Simulation summary

[r²SCAN] BaPd2Ge2 [I4/mmm]: formation energy = -0.69 eV/atom
[r²SCAN] Cr2Pd8Cu [C2/m]: formation energy = -0.12 eV/atom
[r2SCAN+U] YCu3Ti4O12 [Im-3]: formation energy = -2.67 eV/atom
[r²SCAN] Cd3Al2Si3O12 [Ia-3d]: formation energy = -2.62 eV/atom
[r²SCAN] Pd4CuZn3 [I4/mmm]: formation energy = -0.51 eV/atom
[r²SCAN] Pd2Bi [Cmc2_1]: formation energy = -0.22 eV/atom
[r²SCAN] Nb2Ru5SnB2 [P4/mbm]: formation energy = -0.47 eV/atom
[r²SCAN] Ta6Mo5Co [Immm]: formation energy = -0.18 eV/atom
[r²SCAN] CuRh5S8 [F-43m]: formation energy = -0.56 eV/atom
[r²SCAN] Ru-1212 [P4/mmm]: formation energy = -2.12 eV/atom
[r²SCAN] Sr2AgTcO6 [P2_1/c]: formation energy = -2.03 eV/atom
[r²SCAN] La2ZnSn [Fm-3m]: formation energy = -0.60 eV/atom
[r²SCAN] K2Zr2O5 [Pnna]: formation energy = -3.07 eV/atom
[r²SCAN] Mg2Ni [I4/mmm]: formation energy = -0.08 eV/atom; vs expt.: Mg2Ni (hexagonal, P6222): formation enthalpy -12.4 kcal/mol (298 K)
[r²SCAN] Sc3Ag4Si4 [Immm]: formation energy = -0.40 eV/atom
[r2SCAN+rVV10] CaAl2(NH2)8 [Pc]: formation energy = -0.64 eV/atom